DFT results

Cs2RbAs2Cl9 (space group P-3m1) by r²SCAN+rVV10 -> 1D u_rms(Cs) at 298 K 0.160 Å, 1D u_rms(Rb) at 298 K 0.214 Å, 1D u_rms(As) at 298 K 0.129 Å, 1D u_rms(Cl) at 298 K 0.169 Å
RbHSO4 (rubidium bisulfate) (space group P21/c) by r2SCAN -> 1D u_rms(Rb) at 298 K 0.158 Å, 1D u_rms(H) at 298 K 0.192 Å, 1D u_rms(S) at 298 K 0.135 Å, 1D u_rms(O) at 298 K 0.185 Å
SrMg14VO16 (space group Pmmm) by r²SCAN+U -> 1D u_rms(Sr) at 298 K 0.067 Å, 1D u_rms(Mg) at 298 K 0.070 Å, 1D u_rms(V) at 298 K 0.056 Å, 1D u_rms(O) at 298 K 0.076 Å
3R-silver indium oxide by r2SCAN -> 1D u_rms(Ag) at 298 K 0.120 Å, 1D u_rms(In) at 298 K 0.076 Å, 1D u_rms(O) at 298 K 0.083 Å